Calculated properties

Calculations on triclinic Hf2ZrSi3N8 [P1, triclinic] (+2% biaxial strain in the (010) plane) with PBEsol yield an electron effective mass m* of 1.04 m_e.
Calculations on Y2In3N5 [R-3m] with MACE-MPA-0 (machine-learned potential) (remark: without LO-TO splitting) yield a highest Γ-point phonon frequency of 482 cm⁻¹.